DFT results

* Cs2LiGdI6 [R-3m]: DFT (PBE) net spin moment 0.7 μB per atom
* Li5AuO4 [C2/m]: DFT (PBE) calculated minimum direct band gap 1.94 eV
* diiron nickel tetraoxide [Imma]: r2SCAN+U density 5.28 g/cm^3 [experiment: NiFe2O4 (spinel, Fd-3m): density 5.38 g/cm³ (298 K)]
* CuNi2O3 [Cmcm]: r2SCAN+U V/N 9 Å³/atom